crystal & system & theory & maximum S²σ/τ at 300 K [×10¹⁰ W/(m K² s)] & maximum S²σ/τ at 600 K [×10¹⁰ W/(m K² s)] & maximum S²σ/τ at 900 K [×10¹⁰ W/(m K² s)] \\
\hline
phase III Na$_{2}$SO$_{4}$ & negative charge carriers (e⁻) & HSE06+SOC & 3.0 & 8.4 & 15 \\